Calculated properties

In₂Bi in P6̄m2
functional: DFT (LDA)
calculated bandgap energy: 0.00 eV

rock-salt AgCl(110) surface in Fm3̄m, slab thickness = 21.2 Å
functional: DFT-HSE06
calculated bandgap energy: 2.41 eV
lab value: bulk AgCl (rock-salt, Fm-3m): band gap = 3.2 eV (300 K, indirect)

CaZrO₃(112̄0) surface in P3m1, slab thickness = 5.3 Å
functional: HSE06@PBE
calculated bandgap energy: 4.92 eV

InP(110) surface, slab thickness = 12.6 Å
functional: HSE06@PBE
calculated bandgap energy: 1.62 eV
lab value: bulk InP (zincblende, F-43m): band gap = 1.34 eV (300 K, direct)

ordered Ta₀.₅Nb₀.₅Se₀.₂₅S₀.₇₅Te, 2D sheet
functional: DFT-PBE
calculated bandgap energy: 0.00 eV

BaSeS in Cc
functional: DFT-PBE
calculated bandgap energy: 1.05 eV

BiSbSe₂Te in R3m
functional: DFT (LDA)
calculated bandgap energy: 0.24 eV
lab value: BiSbSe2Te (phase not stated): band gap = 0.3 eV (single crystal, approximate, bulk gap of topological insulator)

BiAsSe₂Te in R3m, 2D sheet, 2-layer-thick film
functional: HSE06@PBE
calculated bandgap energy: 0.92 eV